First-principles data

high-BaSi$_2$O$_5$, $\mathrm{Cr_{Si}}$, frac. coords [0.07, 0.11, 0.77], Wyckoff symbol 8f
functional: r²SCAN with HSE06 band edges
photoluminescence linewidth at room temperature for recombination of a valence-band hole with the defect in charge state -1: 0.89 eV

bixbyite In$_2$O$_3$, $\mathrm{F_{i}}$
functional: DFT-HSE06
remark: F_i(+1) can rearrange into a lower defect; F_i can rearrange into a lower defect
net spin moment at charge +1: 2 Bohr magnetons

Ta$_4$ScC$_4$ (I4/m), (101) facet, Ta termination above C and Ta
functional: DFT-r2SCAN
outward displacement of the outermost Ta atoms relative to the slab centre: -0.18 Å

C$_{20}$H$_{12}$FeN$_8$Pd (P-1), (001) facet, C$_2$N$_2$ termination above FePd, from the bulk band edges
functional: r²SCAN+rVV10
E$_{vac}$ − E$_{VBM}$: 5.7 eV

BeCd$_3$Te$_4$ (I-42m), (001) facet, a half layer of Cd termination above 2 Te
functional: r²SCAN+rVV10
surface energy σ: 0.5 J/m^2

HfTiPd2Cu2In2 (P-4m2), (001) surface, ending in half a plane of PdCu over HfIn
functional: DFT-r2SCAN
WF: 4.2 eV

Pt$_3$MnCa$_2$ (R-3m), (01-12) facet, MnPt termination above Ca and, on the other side, Ca termination above 2 Pt
functional: DFT-r2SCAN
mean surface energy γ: 1.26 J/m^2
mean tensile surface stress averaged over in-plane directions: 1.6 N/m

Rh$_3$Y$_7$ (P6$_3$mc), (0001) facet, a half layer of Y termination above 3 Y
functional: DFT-r2SCAN
WF: 3.0 eV

Au$_3$BaGe (P4/nmm), dilute V impurity
functional: DFT-r2SCAN
remark: it replaces Au
solution energy at the solubility limit: 1.02 eV
misfit volume ΔV: 1.5 Å³ per solute atom
magnetic moment of the solute atom: 2.5 Bohr magnetons

MgKSb (P4/nmm)
functional: r²SCAN+rVV10
energy above hull (E$_{hull}$): 0.0 meV per atom
cohesion energy: 2.59 eV atom⁻¹
density: 3.27 g/cc
ΔE$_f$ with SOC: -0.741 eV atom⁻¹

GaSe (C2/m), O on Se's site, site 4i at 0.34 0 0.32, in the growth that favours it most
functional: r²SCAN+rVV10 with HSE06 band edges
E$_{form}$ (E$_F$ at midgap): 0.93 eV

InGeSe (R-3m), $\mathrm{I_{Se}}$, Δμ at the growth limit of lowest defect ΔH$_f$
functional: r²SCAN+rVV10 with HSE06 band edges
formation energy in the +1 charge state with the Fermi level at the valence band maximum: 0.35 eV
formation energy in the 0 charge state with the Fermi level at the valence band maximum: 1.09 eV
formation energy in the -1 charge state with the Fermi level at the valence band maximum: 2.50 eV

laurionite-type BaOHI, (100) facet, I termination above O
functional: r²SCAN+rVV10
occupied surface-state energy relative to the VBM: 0.81 eV
isotropic surface stress f (tensile positive): 0.1 N/m

Ca2Pt2Ga3Sn (Cm), (100) surface, ending in Ca over Sn
functional: DFT-r2SCAN
WF: 2.9 eV

CdP$_4$ (P2$_1$/c), $\mathrm{Se_{P}}$, lattice site 4e (0.26, 0.21, 0.75), growth environment where the defect forms most readily
functional: r²SCAN with HSE06 band edges
remark: further charges may be stable
formation energy in the +1 charge state with the Fermi level at the valence band maximum: 0.91 eV
formation energy in the -1 charge state with the Fermi level at the valence band maximum: 2.32 eV

arsenopyrite-type RhSb$_2$, $\mathrm{N_{Sb}}$, lattice site 4e (0.16, 0.14, 0.83), growth environment where the defect forms most readily
functional: r²SCAN with HSE06 band edges
E$_{form}$ (E$_F$ at midgap): 4.36 eV